Computed values

With r2SCAN+rVV10, we obtain for rhombohedral RbInZrBr₆ (R3) a volume of 33 Å³/atom.
With r²SCAN, we obtain for tetragonal Ba₂Au₂Al₆Si₃ (I4mm) a volume of 21 Å³/atom.